Simulation summary

Al3B5N8 [P3m1] was studied in PBE+D3(BJ), where its V/N equals 10.1 Å³ per atom. ordered Cd0.5Zn0.5S0.5Se0.5 [Pmm2] (under 1.5 GPa) was studied in DFT-PBEsol (remark: without LO-TO splitting), where its highest optical phonon frequency at Γ equals 282 cm-1. ordered W0.5Mo0.5O3 [P4/mmm] (P4/mmm configuration, 67% heteroatomic pairs) was studied in DFT-PBE, where its V/N equals 14.0 Å³ per atom. Within r2SCAN+rVV10, Os2KS6 [Fd-3m] is found to have a V/N of 23.3 Å³ per atom. RuIr2NbO8 [Cmm2] was studied in DFT (r2SCAN), where its magnetic moment per atom equals 0.09 Bohr magnetons per atom. ScLuY2O6 [P3m1] (+1.5% (0001) biaxial strain) was studied in DFT-PBE, where its out-of-plane strain normal to (0001) equals -1.648 %. Nb2TaC3 [Immm] (+1.5% (001) biaxial strain) was studied in SevenNet-0 (machine-learned potential), where its V/N equals 11.6 Å³ per atom. CrTiHf2N4 [P2/m] (+1.5% (100) biaxial strain) was studied in PET-OMat-S (machine-learned potential), where its V/N equals 10.7 Å³ per atom. Within TPSS, cadmium indium sulfide [Ama2] (remark: doubtful: it includes the strain energy of another functional's geometry) is found to have an energy per atom referenced to the I-4 atomic arrangement of 18.17 meV/atom. CdMgCl4 [I-4] was studied in DFT-PBE, where its average electron effective mass equals 0.57 m₀. KNiFeF6 [C2/c] was studied in PBE+U, where its magnetic moment per atom equals 0.00 Bohr magnetons per atom. kesterite-type copper magnesium tin sulfide (+3% equibiaxial strain in (001), other strain components zero) was studied in DFT-PBE, where its strain energy equals 14.47 meV/atom and its mean in-plane stress (negative in compression) equals 3.551 GPa.